Calculated properties

When HgSrS2 in Pnma is calculated with r2SCAN meta-GGA, the heat of formation is -1.33 eV/atom.

We ran r2SCAN meta-GGA on Ni2Pt in Immm and found that its bulk modulus B_0 is 228 GPa.

We ran r2SCAN meta-GGA on the Zr2HfCN2 (150) surface in Immm and found that its workfunction is 2.20 eV.

We ran revTPSS on YHf5S8 in Cm and found that its heat of formation is -1.65 eV/atom.

We ran HSE06 hybrid DFT on Nb2O11S2 in R32 and found that its calculated band gap E_g is 3.76 eV.

When ZrMoO4 in I41/amd is calculated with r2SCAN+U, the calculated band gap E_g is 2.77 eV.

We ran r2SCAN meta-GGA on KBa2LaPd4 in P21/m and found that its bulk modulus B_0 is 26 GPa.

When Hg2ScIn3Sn2S12 in C2/m is calculated with r2SCAN+rVV10, the ρ is 5.04 g cm⁻³ and the cohesive energy of the solid is 3.63 eV/atom.

When H in an interstitial position in W3SeS5 in Cc is calculated with the study of a defect in HSE06 (with r2SCAN+rVV10's lattice and size correction), the HSE06 donor ionization energy is 0.42 eV, the E_A − E_VBM of the defect (HSE06) is 1.26 eV, the distance of the deepest charge transition level from the closer band edge, calculated with HSE06 is 0.42 eV and the H⁺ interstitial formation energy at the valence band edge with respect to gas-phase H2 (HSE06 hybrid functional) is 1.49 eV.

We ran r2SCAN+rVV10 on Ga2Os in Fddd and found that its cell volume per atom is 14.0 Å³/atom.

When Al2Ti2C in P-3m1 is calculated with r2SCAN+rVV10, the cell volume per atom is 14.2 Å³/atom.

We ran HSE06 hybrid DFT on BaCa6O17P4 in R-3m and found that its calculated band gap E_g is 6.07 eV.